{"formula": "m-HfO2", "case": "niobium–nitrogen defect pair (NbHf–NO), charge +1, spin 1/2, on the O site with 3 Hf at a mean 2.08 Å, about C1 symmetry, nucleus: O with 3 Hf at 2.17 to 2.27 Å and 1 Nb at 2.20 Å, 2.85 Å from the atom with the most spin", "xc": "r²SCAN on HSE06 geometries", "remark": "this charge is never the stable one", "¹⁷O NQCC [MHz]": -1.65, "atomic spin population (Voronoi partitioning) [electrons]": 0.024}
{"formula": "monoclinic O2Zr", "sg": "P21/c", "case": "niobium-for-zirconium substitution (NbZr), charge 0, spin 1/2, about C1 symmetry, nucleus: O with 1 Nb at 2.13 Å and 3 Zr at 2.16 to 2.27 Å, 2.13 Å from the atom with the most spin", "xc": "PBEsol on HSE06 geometries", "remark": "the sign means little, as η is near 1", "¹⁷O NQCC [MHz]": 1.06}
{"formula": "α-Al2O3", "case": "nickel-for-aluminum substitution (NiAl), charge 0, spin 1/2, about C1 symmetry, nucleus: O with 3 Al at 1.85 to 1.96 Å and 1 Ni at 1.98 Å, 1.98 Å from the atom with the most spin", "xc": "r²SCAN on HSE06 geometries", "¹⁷O NQCC [MHz]": 2.53, "atomic spin population (Voronoi partitioning) [electrons]": 0.046}